Simulation summary

rev-vdW-DF2 gives the band of the Si-O stretch of OH bonded to Si (mixed with the motion of the slab's own bonds; the lower in wavenumber of 2 such; one mode per cell) at the reacting site before the step O-H* + O-SiH3* → (O)2SiH2* + H2 (earlier: SiH3(NiPr2) binds at O-H and loses NiPr2 as HNiPr2) on a-SiO2 terminated by OH at an areal density of 4.1 nm⁻² (A_cell = 1.5 nm²) (remark: not checked against measurements; one small patch, and a learned potential made the glass) an infrared intensity (per cell, field normal to the surface) of 13 km/mol.
r²SCAN+rVV10 predicts that the band of the Ge-H stretch of GeH bonded to two Ge (one mode per cell) at the reacting site after the step GeH3* → GeH* + H2(g) (at two bonded surface atoms (Ge-GeH3 and Ge-H)) on Si(110) covered with hydrogen except at the reacting site (A_cell = 1.3 nm²) (remark: not checked against measurements; this method's intensities are noisy on Si and Ge, and weak ones by twofold or more; the product may have lower forms) has an infrared intensity (per cell, field normal to the surface) of 1.0 km/mol.